formula	space group	functional	remark	result
Ba₄TeSI₂	P2/m, #10	PET-OMat-S (machine-learned potential)	-	shear modulus (Hill average) 11.42 GPa; Young's modulus (Hill average) 29.40 GPa; Poisson's ratio (Hill average) 0.287; longitudinal speed of sound in a polycrystal 2.823 km/s; transverse speed of sound in a polycrystal 1.542 km/s; elastic Debye temperature 147.7 K
AlInAg₂S₂Se₂	C2, #5	MACE-MPA-0+D3(BJ) (machine-learned potential)	-	volume 24.2 Å³/atom
B₃P₂Sb	P-4m2, #115	DFT-HSE06	-	calculated smallest direct gap 0.796 eV
In3Ga4Sb7	R3m	DFT-PBEsol	without LO-TO splitting	top optical phonon 208 cm-1